Relaxed structures from a DFT study of C on P's site at the In core of the 90° Shockley partial in InP (F-43m)

They can include metastable forms and reference structures, such as a clean host or a free molecule. Learned potentials proposed many of the starting structures, and made any amorphous part.

The defect in the dipole's cell (CIn288P287, net moment 1 μB), relaxed in r2SCAN:
576
Lattice="20.4103 -20.5032 0.021 22.9027 20.5032 -0.0398 0 0 16.707" pbc="T T T"
P 11.419 -10.662 0.021
P 21.136 -7.262 0.002
P 28.302 -7.264 0.001
In 8.966 -6.354 0.016
In 23.544 -6.398 -0.001
In 30.702 -6.433 0.023
In 16.327 -6.348 0.017
P 30.781 -3.866 0.009
P 37.694 -3.93 -0.002
P 8.881 -3.794 0.013
P 16.472 -3.79 0.031
P 23.69 -3.838 -0.004
In 3.971 -2.98 0.006
P 19.273 -0.446 0.04
In 1.119 0.429 0.002
In 8.272 0.422 0.046
In 21.689 0.435 0.002
P 36.877 2.938 -0.009
P 22.045 2.98 -0.008
P 14.959 3.051 0.006
In 17.354 3.869 0.018
In 24.464 3.859 -0.011
P 17.425 6.418 0.006
P 24.589 6.415 -0.006
P 31.88 6.361 0.037
In 19.818 7.265 -0.002
In 27.011 7.265 0
In 34.305 7.257 -0.008
P 12.65 9.789 -0.014
P 19.836 9.82 0.003
P 27.054 9.828 -0.007
In 15.044 10.626 0.031
In 22.231 10.686 -0.01
In 29.475 10.69 0.007
P 22.184 13.246 -0.016
P 29.452 13.255 -0.016
In 17.393 14.025 -0.004
In 24.589 14.102 -0.022
In 19.641 17.494 -0.033
P 3.547 -0.441 0.069
In 31.859 3.782 0.111
P 15.007 13.175 0.087
In 33.183 -3.088 0.288
In 14.826 0.518 0.407
P 33.93 -0.615 0.901
In 11.98 0.619 1.635
P 36.003 -0.628 1.742
P 12.833 -3.667 1.928
In 12.697 -6.247 2.025
P 30.041 -0.498 2.005
In 25.359 0.444 1.99
In 40.852 0.45 2.037
P 11.431 3.08 2.024
In 6.764 3.896 2.041
In 9.064 7.286 2.033
In 23.229 17.511 2.047
P 22.848 20.058 2.044
P 17.626 -17.505 2.087
In 20.038 -16.645 2.093
P 19.912 -14.091 2.092
P 27.084 -14.061 2.069
In 15.029 -13.26 2.096
In 22.32 -13.24 2.091
P 15.036 -10.681 2.091
P 22.286 -10.684 2.087
P 29.449 -10.677 2.078
In 31.86 -9.902 2.089
In 17.462 -9.812 2.094
In 24.684 -9.821 2.089
In 10.222 -9.746 2.113
P 31.846 -7.363 2.093
P 24.719 -7.266 2.086
P 10.253 -7.156 2.099
P 17.518 -7.245 2.098
In 19.945 -6.395 2.091
In 27.118 -6.422 2.085
P 27.225 -3.864 2.075
P 5.232 -3.814 2.104
P 20.089 -3.839 2.095
In 36.514 -3.141 2.101
In 22.51 -2.972 2.079
In 29.62 -3.041 2.093
In 7.659 -2.916 2.136
In 15.37 -2.616 2.061
C 15.807 -0.43 2.148
P 22.916 -0.43 2.056
In 17.914 0.299 2.094
In 4.811 0.431 2.126
P 18.453 2.882 2.08
P 4.401 2.976 2.072
P 25.693 2.99 2.061
In 35.542 3.723 2.078
In 20.835 3.811 2.078
In 28.15 3.824 2.071
In 13.812 3.949 2.084
P 35.506 6.321 2.067
P 20.983 6.379 2.084
P 28.239 6.392 2.08
P 13.841 6.479 2.084
In 30.673 7.245 2.129
In 16.248 7.262 2.096
In 23.383 7.263 2.082
P 16.245 9.808 2.115
P 23.43 9.827 2.081
P 30.712 9.828 2.094
In 18.636 10.66 2.093
In 25.841 10.692 2.08
P 18.587 13.213 2.093
P 25.814 13.256 2.07
In 20.973 14.085 2.075
In 28.232 14.127 2.075
P 20.841 16.642 2.056
In 34.226 -6.54 2.223
P 7.275 -0.372 2.243
P 33.029 2.884 2.248
P 34.166 -4.001 2.41
In 32.345 0.417 2.648
P 12.402 -0.452 3.926
In 14.868 0.319 4.008
In 28.816 0.427 4.037
In 37.086 0.428 3.992
P 13.863 -7.168 4.145
In 11.65 -2.909 4.066
P 26.43 -0.439 4.125
P 39.568 -0.437 4.055
In 1.146 0.434 4.147
In 21.701 0.432 4.142
P 14.942 2.927 4.117
P 36.849 2.972 4.147
P 7.882 3.096 4.149
In 17.315 3.825 4.145
In 24.477 3.849 4.148
In 39.29 3.842 4.128
In 10.261 3.952 4.138
P 10.257 6.49 4.124
P 24.444 16.65 4.14
In 19.641 17.526 4.132
P 21.232 -17.518 4.18
In 23.633 -16.661 4.183
P 16.275 -14.102 4.178
P 23.508 -14.107 4.179
In 25.902 -13.25 4.175
In 18.696 -13.241 4.178
P 11.423 -10.673 4.191
P 18.675 -10.681 4.175
P 25.854 -10.698 4.175
In 28.25 -9.87 4.171
In 13.836 -9.753 4.168
In 21.09 -9.829 4.175
P 21.139 -7.271 4.173
P 28.248 -7.329 4.175
In 30.661 -6.595 4.188
In 23.543 -6.403 4.172
In 16.303 -6.316 4.16
In 9.035 -6.24 4.189
P 30.64 -4.07 4.166
P 37.705 -3.903 4.203
P 23.682 -3.847 4.165
P 16.42 -3.749 4.156
P 9.069 -3.634 4.197
In 3.946 -2.989 4.182
In 18.891 -2.964 4.188
In 26.085 -2.987 4.16
P 3.555 -0.445 4.168
P 19.255 -0.425 4.174
P 29.348 2.946 4.181
P 22.057 2.979 4.156
P 17.408 6.385 4.18
P 24.604 6.413 4.161
P 31.877 6.353 4.24
In 19.801 7.245 4.17
In 34.308 7.242 4.161
In 12.658 7.287 4.177
In 27.024 7.277 4.163
P 12.643 9.827 4.177
P 19.828 9.803 4.176
P 27.077 9.846 4.162
In 15.052 10.613 4.212
In 22.223 10.675 4.169
In 29.5 10.731 4.172
P 22.177 13.234 4.162
P 29.512 13.313 4.157
In 17.396 14.043 4.187
In 24.58 14.093 4.155
In 31.843 3.773 4.33
P 15.028 13.153 4.265
In 8.394 0.579 4.383
In 32.925 -3.124 4.489
P 32.246 -0.634 5.127
In 10.881 0.586 5.667
P 30.165 -0.632 5.947
P 36.122 -0.501 6.136
In 40.825 0.434 6.146
P 17.519 -7.232 6.238
In 29.581 -3.127 6.239
P 22.902 -0.429 6.23
In 25.318 0.458 6.231
P 11.438 3.039 6.184
P 18.476 2.97 6.249
P 25.671 3.001 6.247
In 13.839 3.828 6.212
In 20.876 3.835 6.247
In 28.113 3.852 6.24
P 13.84 6.392 6.236
In 9.065 7.281 6.227
P 25.806 13.242 6.242
In 20.974 14.094 6.247
In 28.221 14.104 6.238
P 20.837 16.654 6.224
In 23.227 17.523 6.225
P 22.858 20.075 6.191
P 17.602 -17.516 6.26
In 20.021 -16.659 6.266
P 19.902 -14.101 6.269
P 27.083 -14.067 6.276
In 22.312 -13.25 6.268
In 15.071 -13.216 6.266
P 22.276 -10.692 6.267
P 29.449 -10.677 6.263
P 15.052 -10.649 6.252
In 31.855 -9.879 6.291
In 10.217 -9.766 6.279
In 17.475 -9.794 6.256
In 24.675 -9.829 6.261
P 24.706 -7.276 6.263
P 31.845 -7.338 6.301
P 10.235 -7.18 6.276
In 19.949 -6.402 6.258
In 27.107 -6.448 6.266
In 12.675 -6.295 6.26
P 27.187 -3.895 6.261
P 5.207 -3.845 6.261
P 20.107 -3.849 6.255
P 12.749 -3.713 6.262
In 22.523 -2.972 6.254
In 36.508 -3.049 6.275
In 7.62 -2.923 6.263
In 15.262 -2.898 6.289
P 7.008 -0.432 6.31
In 4.637 0.425 6.294
In 18.107 0.418 6.304
P 4.385 2.982 6.259
In 35.635 3.846 6.277
In 6.758 3.886 6.261
P 20.996 6.398 6.257
P 28.225 6.412 6.259
P 35.555 6.407 6.251
In 16.23 7.239 6.269
In 23.398 7.265 6.25
In 30.657 7.265 6.304
P 16.242 9.79 6.297
P 23.433 9.826 6.254
P 30.7 9.838 6.268
In 18.635 10.645 6.264
In 25.844 10.681 6.25
P 18.595 13.198 6.265
In 34.237 -6.53 6.368
P 15.647 -0.362 6.36
P 33.215 2.941 6.429
P 34.191 -3.985 6.485
In 33.84 0.464 6.82
P 10.575 -0.443 8.031
P 26.616 -0.427 8.249
In 29.106 0.435 8.188
In 37.361 0.405 8.17
In 25.894 -13.202 8.349
In 13.842 -9.798 8.349
In 28.275 -9.817 8.348
P 13.895 -7.23 8.325
In 16.334 -6.39 8.344
P 16.481 -3.837 8.341
P 23.69 -3.834 8.346
In 18.927 -2.987 8.348
In 26.095 -2.958 8.342
In 11.278 -2.912 8.251
P 19.356 -0.454 8.341
P 39.751 -0.452 8.28
In 21.755 0.44 8.325
P 36.877 2.937 8.345
P 7.936 2.981 8.326
P 22.064 2.988 8.341
P 29.379 2.976 8.308
P 15.006 3.104 8.338
In 10.296 3.894 8.282
In 17.382 3.898 8.343
In 24.479 3.864 8.338
In 39.293 3.855 8.323
P 10.257 6.441 8.303
P 24.595 6.419 8.346
In 12.662 7.238 8.322
In 19.831 7.282 8.347
In 34.303 7.251 8.344
P 12.651 9.783 8.339
P 27.052 9.826 8.346
In 22.237 10.694 8.342
P 29.442 13.246 8.337
P 22.186 13.252 8.337
In 17.393 14.025 8.349
In 24.591 14.105 8.33
P 24.459 16.662 8.314
In 19.642 17.495 8.321
P 21.219 -17.52 8.357
In 23.617 -16.658 8.362
P 16.279 -14.089 8.359
P 23.511 -14.099 8.358
In 18.699 -13.23 8.358
P 11.416 -10.669 8.373
P 18.67 -10.668 8.351
P 25.872 -10.653 8.351
In 21.088 -9.822 8.355
P 21.134 -7.262 8.352
P 28.302 -7.262 8.356
In 8.954 -6.37 8.366
In 23.542 -6.396 8.351
In 30.703 -6.434 8.379
P 30.781 -3.866 8.363
P 37.695 -3.929 8.352
P 8.857 -3.815 8.366
In 3.969 -2.979 8.358
P 3.544 -0.44 8.418
In 1.117 0.428 8.355
In 8.19 0.406 8.39
P 17.442 6.442 8.357
P 31.878 6.359 8.389
In 27.015 7.265 8.351
P 19.842 9.833 8.356
In 15.043 10.624 8.385
In 29.472 10.683 8.359
P 15.007 13.174 8.441
In 14.549 0.59 8.514
In 31.857 3.78 8.463
In 33.184 -3.088 8.642
P 33.929 -0.616 9.255
In 12.069 0.591 9.803
P 36.003 -0.628 10.095
P 12.755 -3.721 10.279
In 25.375 0.446 10.344
P 17.626 -17.505 10.442
In 20.038 -16.643 10.449
P 19.91 -14.088 10.446
P 27.085 -14.062 10.422
In 15.028 -13.265 10.45
In 22.319 -13.24 10.445
P 15.035 -10.686 10.444
P 22.284 -10.684 10.441
P 29.449 -10.677 10.431
In 31.863 -9.908 10.443
In 17.462 -9.82 10.446
In 24.682 -9.819 10.442
P 31.847 -7.367 10.447
P 17.515 -7.254 10.449
P 24.716 -7.263 10.439
In 19.942 -6.405 10.444
In 27.116 -6.419 10.439
In 12.675 -6.299 10.38
P 27.223 -3.86 10.429
P 20.097 -3.846 10.447
In 22.519 -2.968 10.432
In 29.619 -3.039 10.447
In 15.28 -2.926 10.409
P 30.033 -0.495 10.358
P 22.935 -0.427 10.41
In 40.857 0.45 10.394
P 4.393 2.975 10.425
P 11.428 3.032 10.367
P 18.503 2.981 10.436
P 25.698 2.993 10.416
In 35.54 3.721 10.432
In 28.153 3.823 10.426
In 6.756 3.894 10.386
In 13.788 3.938 10.399
In 20.894 3.852 10.436
P 35.504 6.318 10.42
P 21.002 6.41 10.438
P 28.238 6.391 10.434
P 13.842 6.472 10.436
In 9.065 7.285 10.382
In 16.247 7.26 10.446
In 23.401 7.279 10.437
P 23.436 9.839 10.435
P 30.705 9.82 10.448
In 18.637 10.662 10.446
In 25.847 10.697 10.434
P 18.588 13.215 10.447
P 25.814 13.259 10.424
In 20.974 14.087 10.429
In 28.231 14.126 10.428
P 20.842 16.644 10.41
In 23.231 17.513 10.402
P 22.854 20.061 10.404
In 10.215 -9.764 10.467
P 10.234 -7.179 10.453
P 5.227 -3.817 10.458
In 36.514 -3.142 10.455
In 7.652 -2.919 10.491
P 15.895 -0.437 10.464
In 4.792 0.43 10.487
In 18.268 0.424 10.454
In 30.672 7.238 10.484
P 16.246 9.807 10.469
In 34.226 -6.542 10.576
P 7.246 -0.38 10.61
P 33.026 2.883 10.602
P 34.166 -4.002 10.763
In 32.34 0.416 11
P 12.332 -0.427 12.195
In 37.087 0.428 12.345
In 11.651 -2.891 12.442
P 39.568 -0.436 12.409
In 28.813 0.427 12.396
P 21.233 -17.518 12.535
In 23.634 -16.661 12.54
P 16.275 -14.102 12.533
P 23.508 -14.107 12.534
In 25.902 -13.25 12.527
In 18.695 -13.239 12.534
P 11.42 -10.68 12.547
P 18.671 -10.677 12.535
P 25.853 -10.698 12.528
In 28.25 -9.87 12.523
In 13.834 -9.766 12.524
In 21.089 -9.83 12.53
P 21.137 -7.272 12.529
P 28.247 -7.328 12.527
P 13.862 -7.183 12.502
In 30.661 -6.595 12.539
In 16.312 -6.362 12.536
In 23.54 -6.401 12.526
In 9.034 -6.241 12.544
P 30.64 -4.07 12.519
P 16.43 -3.8 12.541
P 23.683 -3.844 12.521
P 9.072 -3.635 12.548
In 3.948 -2.989 12.538
In 18.898 -2.971 12.53
In 26.086 -2.984 12.515
P 3.563 -0.443 12.544
P 26.425 -0.435 12.491
In 1.152 0.435 12.511
In 21.779 0.435 12.531
P 29.346 2.946 12.538
P 14.926 2.97 12.473
P 22.074 2.987 12.522
P 36.848 2.972 12.501
P 7.878 3.099 12.496
In 17.314 3.829 12.519
In 39.29 3.842 12.483
In 10.262 3.949 12.453
In 24.491 3.855 12.51
P 17.407 6.388 12.533
P 24.61 6.418 12.518
P 10.257 6.487 12.473
In 19.802 7.248 12.526
In 34.306 7.237 12.516
In 12.66 7.276 12.529
In 27.029 7.279 12.519
P 12.644 9.818 12.532
P 19.828 9.805 12.53
P 27.079 9.849 12.517
In 22.223 10.677 12.524
In 29.501 10.731 12.527
P 22.178 13.236 12.517
P 29.511 13.313 12.51
In 17.395 14.042 12.542
In 24.581 14.095 12.51
P 24.445 16.651 12.495
In 19.641 17.526 12.486
P 37.705 -3.904 12.557
P 19.351 -0.438 12.581
In 14.718 0.402 12.558
P 31.875 6.351 12.596
In 15.052 10.61 12.566
P 15.028 13.151 12.619
In 8.369 0.582 12.738
In 31.842 3.771 12.685
In 32.924 -3.124 12.842
P 32.245 -0.634 13.479
In 10.87 0.608 13.978
P 30.166 -0.633 14.303
P 36.121 -0.501 14.489
In 40.824 0.434 14.5
P 11.422 3.052 14.521
P 22.856 20.074 14.548
P 17.603 -17.516 14.615
In 20.022 -16.658 14.621
P 19.902 -14.101 14.624
P 27.085 -14.066 14.63
In 22.312 -13.25 14.623
In 15.071 -13.216 14.622
P 22.276 -10.692 14.621
P 29.45 -10.677 14.615
P 15.052 -10.65 14.61
In 31.855 -9.879 14.642
In 10.217 -9.765 14.634
In 17.475 -9.794 14.623
In 24.675 -9.83 14.614
P 24.706 -7.276 14.616
P 10.236 -7.178 14.63
P 17.519 -7.231 14.626
In 19.95 -6.403 14.616
In 27.107 -6.449 14.618
In 12.677 -6.297 14.614
P 20.107 -3.85 14.605
P 27.187 -3.895 14.615
P 5.213 -3.842 14.617
P 12.75 -3.716 14.621
In 29.58 -3.128 14.592
In 22.524 -2.973 14.612
In 36.507 -3.049 14.628
In 7.629 -2.929 14.617
P 22.909 -0.431 14.638
In 25.323 0.458 14.609
P 4.392 2.981 14.615
P 18.462 2.966 14.618
P 25.673 3.001 14.611
In 13.819 3.827 14.577
In 20.868 3.833 14.607
In 35.635 3.846 14.631
In 6.764 3.888 14.612
In 28.115 3.853 14.599
P 13.839 6.389 14.601
P 20.991 6.395 14.612
P 28.226 6.413 14.616
P 35.555 6.407 14.607
In 16.228 7.237 14.624
In 9.066 7.28 14.575
In 23.395 7.263 14.605
P 23.432 9.825 14.609
P 30.7 9.84 14.623
In 18.633 10.643 14.62
In 25.844 10.682 14.605
P 18.594 13.196 14.62
P 25.808 13.243 14.596
In 20.973 14.092 14.602
In 28.224 14.106 14.594
P 20.837 16.653 14.578
In 23.227 17.523 14.58
P 31.845 -7.338 14.653
In 34.236 -6.53 14.721
In 15.262 -2.92 14.662
P 7.043 -0.433 14.7
In 4.661 0.425 14.668
In 18.115 0.412 14.659
In 30.658 7.266 14.66
P 16.241 9.788 14.652
P 34.19 -3.985 14.838
P 15.641 -0.379 14.799
P 33.215 2.941 14.784
In 33.839 0.464 15.173
P 10.72 -0.407 16.398
In 29.111 0.435 16.546
In 37.36 0.405 16.522
In 11.318 -2.914 16.645
P 39.747 -0.453 16.633
P 26.623 -0.431 16.615
In 10.295 3.908 16.623
P 21.224 -17.52 16.711
In 23.623 -16.658 16.717
P 16.279 -14.088 16.714
P 23.512 -14.099 16.711
In 18.7 -13.231 16.714
In 25.895 -13.202 16.702
P 18.673 -10.67 16.711
P 25.873 -10.653 16.704
In 13.845 -9.787 16.706
In 21.089 -9.821 16.71
In 28.276 -9.819 16.7
P 13.898 -7.217 16.682
In 18.923 -2.983 16.69
In 26.095 -2.961 16.697
P 7.944 2.986 16.683
P 29.382 2.976 16.664
In 39.293 3.856 16.677
P 10.257 6.451 16.658
In 12.661 7.248 16.679
P 24.461 16.66 16.667
